{"formula": "monoclinic Sn3Ge3Si", "sg": "Cm, No. 8", "case": "Vac_Si^0 (next to 1 Ge, 1 Si and 2 Sn), pure-element reservoirs, 42-atom supercell", "xc": "SG4", "remark": "doubtful: it includes the strain energy of another functional's geometry", "formation energy E_f [eV]": 1.41}
{"formula": "Ti5Mo", "sg": "P-1", "case": "(110) surface, 5.3 Å film", "xc": "HSEsol", "remark": "doubtful: it includes the strain energy of another functional's geometry", "surface energy [J/m²]": 2.55}
{"formula": "monoclinic ordered Hf0.5Zr0.5S2", "sg": "P2/m, No. 10", "xc": "vdW-DF3-opt1", "remark": "doubtful: it includes the strain energy of another functional's geometry", "mixing energy relative to HfS2 and ZrS2 in the R-3m structure [meV atom⁻¹]": 0.612}
{"formula": "Ag4TeO4S", "sg": "P213", "case": "Pb substituting for Ag (3-fold site), 1 in 16", "xc": "PBEsol", "ΔE_sub [eV]": -0.17}